Computed values

PBEsol run on cubic Cs₂NaTiF₆ (space group No. 225) (remark: without LO-TO splitting) finished: ω_max(Γ) = 489 cm-1
PBEsol run on monoclinic HfZr₂MoC₄ (space group No. 12) (remark: without LO-TO splitting) finished: ω_max(Γ) = 684 cm-1
MEAM (force field) run on Ca3Mg4 (space group I4/mmm) (remark: doubtful: it relaxed to a cell whose proportions differ from the given one's by over 8%; without LO-TO splitting) finished: ω_max(Γ) = 225 cm-1
EAM (force field) run on hexagonal Co₃PdNi₂ (space group No. 187) (remark: without LO-TO splitting) finished: ω_max(Γ) = 305 cm-1
PBEsol run on tetragonal Pt₄AgCu₅ (space group No. 123) (remark: without LO-TO splitting) finished: ω_max(Γ) = 237 cm-1
MACE-MPA-0 (machine-learned potential) run on hexagonal Nb₂IrCo₃ (space group No. 194) (remark: without LO-TO splitting) finished: ω_max(Γ) = 290 cm-1
MACE-MPA-0 (machine-learned potential) run on orthorhombic Ca₂Pt₂Ge (space group No. 43) (remark: without LO-TO splitting) finished: ω_max(Γ) = 235 cm-1
MACE-MPA-0 (machine-learned potential) run on tetragonal CaCuAl (space group No. 139) (remark: without LO-TO splitting) finished: ω_max(Γ) = 284 cm-1